First-principles data

compound & space group & system & functional & remark & surface formation energy [J/m²] \\
\hline
monoclinic NaOH & P21/m & (010) surface, 8.4 Å film & PBEsol & - & 0.42 \\
Na$_3$VO$_4$ & I$\bar{4}$2m & (100) facet, t$_{film}$ = 10.0 Å & PET-OMat-S+D3(BJ) (machine-learned potential) & - & 0.95 \\
MgCdZn$_2$O$_4$ & Amm2 & (010) facet, t$_{film}$ = 8.0 Å & PBE & - & 1.82 \\
CSi2 & P-3m1 & (10-10) surface, 5.5 Å film & PBEsol & - & 1.48 \\
ZrTaN$_2$ & P$\bar{3}$m1 & (10$\bar{1}$0) facet, t$_{film}$ = 7.8 Å & PET-OMat-S (machine-learned potential) & - & 1.34 \\
Co$_6$Pd & C2/m & (100) facet, t$_{film}$ = 7.8 Å & PBEsol & - & 2.96 \\
PbWS4 & I41/a & (001) surface, 3.9 Å film & r2SCAN & doubtful: it includes the strain energy of another functional's geometry & 0.11 \\
2H-GaSb & - & (11$\bar{2}$0) facet, t$_{film}$ = 8.6 Å & PBEsol+D3 & doubtful: it includes the strain energy of another functional's geometry & 0.65 \\